First-principles data

| Crystal | Symmetry | Case | Method | Result |
|---|---|---|---|---|
| Ba₂ZnSeO₆ | Fm-3m | (001) in-plane biaxial strain of -1.2% | r2SCAN | energy relative to the unstrained cell 1.338 meV/atom; mean in-plane stress, positive in tension -1.537 GPa |
| H₃SBr | R3m | -3% axial strain in the [1-100] direction | PBEsol+D4 | energy relative to the unstrained cell 0.910 meV/atom; uniaxial stress, positive in tension -0.649 GPa |
| Sn₄SiGe₃ | Cm | -0.5% axial strain in the [001] direction | PBEsol | energy relative to the unstrained cell 0.129 meV/atom; uniaxial stress, positive in tension -0.358 GPa |
| 3R-ScCuO₂ | - | -0.8% axial strain in the [1-100] direction | r2SCAN | energy relative to the unstrained cell 0.476 meV/atom; uniaxial stress, positive in tension -1.500 GPa |
| CdLa3O | Pm-3m | +2% uniaxial strain along [110] | PBEsol | energy relative to the unstrained cell 2.535 meV/atom; uniaxial stress, positive in tension 1.671 GPa |
| B1 sodium chloride | - | +2.4% biaxial strain in (110), no Poisson relaxation | rSCAN | energy relative to the unstrained cell 2.496 meV/atom; mean in-plane stress, positive in tension 1.162 GPa |
| Na₃MoO₃F₃ | R3 | (0001) in-plane biaxial strain of -1.5% | r2SCAN | energy relative to the unstrained cell 1.964 meV/atom; mean in-plane stress, positive in tension -1.615 GPa |
| Cd6Te5Se | Cm | +2.25% biaxial strain in the (010) plane | r2SCAN | energy relative to the unstrained cell 6.870 meV/atom; mean in-plane stress, positive in tension 1.441 GPa |
| MgCd₂Be₂Te₅ | I-4m2 | [001]–[110] shear strain: +2.25% | mBEEF | energy relative to the unstrained cell 1.267 meV/atom; shear stress 0.584 GPa |
| RbCl₂F | P4/mmm | +0.5% axial strain in the [100] direction | SCAN | energy relative to the unstrained cell 0.007 meV/atom; uniaxial stress, positive in tension 0.125 GPa |
| phosphorus | Amm2 | (001) in-plane biaxial strain of +1% | r²SCAN+D3(BJ) | energy relative to the unstrained cell 1.481 meV/atom; mean in-plane stress, positive in tension 1.157 GPa |
| ReB2-type ruthenium diboride | - | +1% axial strain in the [0001] direction | PET-OMAD-S (machine-learned potential) | energy relative to the unstrained cell 1.594 meV/atom; uniaxial stress, positive in tension 6.055 GPa |
| lead telluride | P6₃/mmc | +1.6% axial strain in the [11-20] direction | r2SCAN | energy relative to the unstrained cell 1.056 meV/atom; uniaxial stress, positive in tension 0.599 GPa |
| beta-Sn | I41/amd | +1.5% uniaxial strain along [100] | SevenNet-l3i5 (machine-learned potential) | energy relative to the unstrained cell 0.952 meV/atom; uniaxial stress, positive in tension 0.707 GPa |
| HgTl₂PbCl₄ | C2/m | -3% biaxial strain in (100), no Poisson relaxation | PBEsol | energy relative to the unstrained cell 9.686 meV/atom; mean in-plane stress, positive in tension -1.921 GPa |
| wurtzite BeS | P63mc | +1.5% biaxial strain in the (11-20) plane | PBEsol | energy relative to the unstrained cell 3.972 meV/atom; mean in-plane stress, positive in tension 3.199 GPa |
| In₅AlAs₂Sb₄ | P3m1 | (0001) in-plane biaxial strain of +2% | r²SCAN+SOC | energy relative to the unstrained cell 7.611 meV/atom; mean in-plane stress, positive in tension 1.855 GPa |
| tetragonal lead titanate | - | [100]–[001] shear strain: +1.2% | r2SCAN | energy relative to the unstrained cell 0.344 meV/atom; shear stress 0.700 GPa |
| YZnPO | R-3m | [1-100]–[11-20] shear strain: +2.25% | LDA | energy relative to the unstrained cell 1.564 meV/atom; shear stress 1.448 GPa |
| Mo₃AlGa₂Sb₃ | Fmm2 | -2.4% biaxial strain in (100), no Poisson relaxation | PET-OMAD-S (machine-learned potential) | energy relative to the unstrained cell 25.45 meV/atom; mean in-plane stress, positive in tension -10.89 GPa |
| AlBAs₂ | P-4m2 | +1.5% biaxial strain in (001), no Poisson relaxation | r²SCAN+D3(BJ) | energy relative to the unstrained cell 5.451 meV/atom; mean in-plane stress, positive in tension 3.203 GPa |
| hexagonal gadolinium oxide | P-3m1 | [1-100]–[0001] shear strain: +1.12% | rigid-ion Morse (force field) | energy relative to the unstrained cell 0.335 meV/atom; shear stress 0.646 GPa |
| Cd3HgSTe3 | P3m1 | -0.5% uniaxial strain along [11-20] | Stillinger-Weber (force field) | energy relative to the unstrained cell 0.140 meV/atom; uniaxial stress, positive in tension -0.290 GPa |
| RbKLi2Se2 | P4mm | +3% biaxial strain in the (110) plane | r²SCAN+D3(BJ) | energy relative to the unstrained cell 7.878 meV/atom; mean in-plane stress, positive in tension 1.576 GPa |